{"formula": "Ir3Ge2Te", "sg": "P21/c", "case": "no spin", "xc": "r²SCAN+rVV10", "density [g/cm^3]": 13.86, "cohesive energy per atom [eV/atom]": 5.77, "Fermi-level density of states [per eV per atom]": 0.333}
{"formula": "Ta5MnFe6Sb6", "sg": "P-4m2", "xc": "r2SCAN", "density [g/cm^3]": 10.82, "cohesive energy per atom [eV/atom]": 4.93, "Fermi-level density of states [per eV per atom]": 0.121}
{"formula": "Cs8In27Sb19", "sg": "R3", "xc": "r²SCAN+rVV10", "density [g/cm^3]": 5.73, "formation energy with respect to competing phases [meV per atom]": -28, "cohesive energy per atom [eV/atom]": 2.78}
{"formula": "stannite Ag2ZnSnS4", "xc": "r2SCAN", "density [g/cm^3]": 4.78, "formation energy with respect to competing phases [meV per atom]": 20, "cohesive energy per atom [eV/atom]": 3.27, "experiment": "Ag2ZnSnS4 (pirquitasite, I-4): density 4.822 g/cm³ (calculated from X-ray cell, X-ray diffraction)"}
{"formula": "TiNb2", "sg": "P-3m1", "xc": "r²SCAN+rVV10", "density [g/cm^3]": 7.37, "formation energy with respect to competing phases [meV per atom]": 23, "cohesive energy per atom [eV/atom]": 6.13, "Fermi-level density of states [per eV per atom]": 1.29}
{"formula": "Pb4Hf3TiO12", "sg": "Pc", "xc": "r2SCAN", "density [g/cm^3]": 9.59, "formation energy with respect to competing phases [meV per atom]": 19}
{"formula": "HfNbN2", "sg": "I41/amd", "xc": "r2SCAN", "density [g/cm^3]": 11.12, "cohesive energy per atom [eV/atom]": 7.10, "Fermi-level density of states [per eV per atom]": 0.432}
{"formula": "2H-WTe2", "xc": "r²SCAN+rVV10", "density [g/cm^3]": 9.46, "cohesive energy per atom [eV/atom]": 4.55, "experiment": "WTe2 (orthorhombic, Pmn21): density 9.43 g/cm³ (298 K)"}